Q: What does CCSD(T)//ωB97X-D3(BJ) give for the homogeneous gas reaction in which Rh(CH2CHCH2)(CO) oxidatively adds SiH2Cl2 to afford RhH(CH2CHCH2)(SiHCl2)(CO) (remark: the same calculation in ωB97M-V missed its lab check on transition metals' reaction enthalpies; the bond is only partly broken in the product)?
A: The reaction enthalpy at 298 K is -157.7 kJ/mol.

Q: What does ωB97M-V//ωB97X-D3(BJ) give for gas-phase ligand exchange between TiI4 and SiH2Cl2 to form TiClI3 and SiH2ClI (remark: not checked against measurements)?
A: The reaction enthalpy at 298 K is 4.8 kJ/mol, the Gibbs energy of reaction at 100 °C and 1 bar is -4.5 kJ/mol, the Gibbs energy of reaction at 200 °C and 1 bar is -7.3 kJ/mol, the Gibbs energy of reaction at 300 °C and 1 bar is -10.2 kJ/mol and the Gibbs energy of reaction at 400 °C and 1 bar is -13.2 kJ/mol.